Simulation summary

| formula | space group | functional | remark | result |
|---|---|---|---|---|
| AlSiTe | R-3m, no. 166 | an optimally tuned hybrid (PBE-based, with a spin-orbit correction) | - | theoretical Eg^dir − Eg (optimally tuned hybrid) 0.38 eV |
| LiSr3CdAsS3 | R3m, no. 160 | an optimally tuned hybrid (PBE-based, with a spin-orbit correction) | - | theoretical Eg^dir − Eg (optimally tuned hybrid) 0.19 eV |
| RbTlSn2O3 | P213, no. 198 | an optimally tuned hybrid (PBE-based, with a spin-orbit correction) | - | theoretical Eg^dir − Eg (optimally tuned hybrid) 0.04 eV |
| Mg2ZnO3 | I4/mmm, no. 139 | an optimally tuned hybrid (PBE-based, with a spin-orbit correction) | - | theoretical Eg^dir − Eg (optimally tuned hybrid) 0.84 eV |
| CaSi7N10 | Pc | an optimally tuned hybrid (PBE-based) | - | theoretical Eg^dir − Eg (optimally tuned hybrid) 0.13 eV; tuned fraction of short-range exact exchange 28.4 %; spatial spread of the Wannier orbital on which the hybrid functional is tuned 1.37 Å² |
| Ba4Sb2O | I4mm | an optimally tuned hybrid (PBE-based, with a spin-orbit correction) | - | theoretical Eg^dir − Eg (optimally tuned hybrid) 0.00 eV |
| cristobalite-type BAsO4 | - | an optimally tuned hybrid (PBE-based, with a spin-orbit correction) | - | theoretical Eg^dir − Eg (optimally tuned hybrid) 0.41 eV |
| Li2MgHfO4 | P2/c, no. 13 | an optimally tuned hybrid (PBE-based, with a spin-orbit correction) | - | theoretical Eg^dir − Eg (optimally tuned hybrid) 0.19 eV |
| CaMgS2 | Pmma, no. 51 | an optimally tuned hybrid (PBE-based) | - | theoretical Eg^dir − Eg (optimally tuned hybrid) 0.05 eV; tuned fraction of short-range exact exchange 36.1 %; spatial spread of the Wannier orbital on which the hybrid functional is tuned 2.05 Å² |
| matlockite-type BiOI | - | an optimally tuned hybrid (PBE-based, with a spin-orbit correction) | - | theoretical Eg^dir − Eg (optimally tuned hybrid) 0.08 eV |
| BaWS4 | I41/acd, no. 142 | an optimally tuned hybrid (PBE-based, with a spin-orbit correction) | - | theoretical Eg^dir − Eg (optimally tuned hybrid) 0.00 eV |
| Sr10Sb2Te7 | I-4m2, no. 119 | an optimally tuned hybrid (PBE-based, with a spin-orbit correction) | - | theoretical Eg^dir − Eg (optimally tuned hybrid) 0.00 eV |
| Li2MgO2 | P-3m1 | an optimally tuned hybrid (PBE-based) | - | theoretical Eg^dir − Eg (optimally tuned hybrid) 0.00 eV; tuned fraction of short-range exact exchange 34.2 %; spatial spread of the Wannier orbital on which the hybrid functional is tuned 0.91 Å² |
| Ag3ReO4Te | P213, no. 198 | an optimally tuned hybrid (PBE-based, with a spin-orbit correction) | - | theoretical Eg^dir − Eg (optimally tuned hybrid) 0.14 eV |
| MoSeS | P3m1, no. 156 | an optimally tuned hybrid (PBE-based, with a spin-orbit correction) | - | theoretical Eg^dir − Eg (optimally tuned hybrid) 0.51 eV |
| In2P2Se3S5 | P21, no. 4 | an optimally tuned hybrid (PBE-based, with a spin-orbit correction) | - | theoretical Eg^dir − Eg (optimally tuned hybrid) 0.27 eV |
| Nd3NS3 | Pnma, no. 62 | an optimally tuned hybrid (PBE-based) | 4f levels left out | theoretical Eg^dir − Eg (optimally tuned hybrid) 0.00 eV; tuned fraction of short-range exact exchange 13.2 %; spatial spread of the Wannier orbital on which the hybrid functional is tuned 2.77 Å² |
| KLiAgSbSe4 | I-4, no. 82 | an optimally tuned hybrid (PBE-based, with a spin-orbit correction) | - | theoretical Eg^dir − Eg (optimally tuned hybrid) 0.00 eV |
| ordered SiSe0.5S1.5 | P42/nmc, no. 137 | an optimally tuned hybrid (PBE-based, with a spin-orbit correction) | - | theoretical Eg^dir − Eg (optimally tuned hybrid) 0.02 eV |
| AsPSe3 | P21/c | an optimally tuned hybrid (PBE-based, with a spin-orbit correction) | - | theoretical Eg^dir − Eg (optimally tuned hybrid) 0.17 eV |
| BaSc2Te4 | Pnma, no. 62 | an optimally tuned hybrid (PBE-based, with a spin-orbit correction) | - | theoretical Eg^dir − Eg (optimally tuned hybrid) 0.00 eV |
| Cd2ZnBeS4 | I-4, no. 82 | an optimally tuned hybrid (PBE-based, with a spin-orbit correction) | - | theoretical Eg^dir − Eg (optimally tuned hybrid) 0.00 eV |
| Ba2TaAs3 | Pnma, no. 62 | an optimally tuned hybrid (PBE-based, with a spin-orbit correction) | - | theoretical Eg^dir − Eg (optimally tuned hybrid) 0.15 eV |